crystal; space group; functional; result
Ca2Pd3AgSn4; P-4m2; r2SCAN; bulk modulus divided by modulus of rigidity 6.63
Ba8BiP4; C2/m; r2SCAN+rVV10; bulk modulus divided by modulus of rigidity 2.60
Y2MgCu3Ge4; P-4m2; r2SCAN; "bulk modulus divided by modulus of rigidity 2.79; sound velocity vT (shear mode) 2.31 km s⁻¹"
MgMnSbO6; P-31c; r2SCAN+U; "bulk modulus divided by modulus of rigidity 4.07; sound velocity vT (shear mode) 2.58 km s⁻¹"
DyVO3; P2_1/c; r2SCAN+U; "bulk modulus divided by modulus of rigidity 2.13; longitudinal wave velocity 6.53 km s⁻¹; sound velocity vT (shear mode) 3.51 km s⁻¹; Debye-averaged speed of sound 3.92 km s⁻¹; θD 522 K; minimum lattice thermal conductivity 1.5 W/m-K"
MgCoFeO4; P4122; r2SCAN+U; "bulk modulus divided by modulus of rigidity 2.29; longitudinal wave velocity 7.94 km s⁻¹; sound velocity vT (shear mode) 4.17 km s⁻¹; Debye-averaged speed of sound 4.67 km s⁻¹; θD 647 K; minimum lattice thermal conductivity 2.0 W/m-K"
ZrTaV4; F-43m; r2SCAN; "bulk modulus divided by modulus of rigidity 7.82; sound velocity vT (shear mode) 1.58 km s⁻¹; Debye-averaged speed of sound 1.80 km s⁻¹; θD 214 K"
ordered In2Sn0.5Ge0.5Se4; R3m; r2SCAN+rVV10; bulk modulus divided by modulus of rigidity 11.4